{"formula": "clean Mo(110)", "case": "Ru atom (bonded to 5 C, and to 4 Mo of the surface) of intact adsorbed (benzene)(1,3-cyclohexadiene)ruthenium, at a coverage of 0.89/nm²", "xc": "r²SCAN+rVV10", "remark": "partly dissociated, with a bond stretched by over 18%", "shortest bond length Ru-C [Å]": 2.18, "longest bond length Ru-C [Å]": 2.33, "shortest bond length Ru-Mo (to the surface) [Å]": 2.47, "longest bond length Ru-Mo (to the surface) [Å]": 3.00, "height above the adsorbate-free surface's top heavy atom [Å]": 2.0}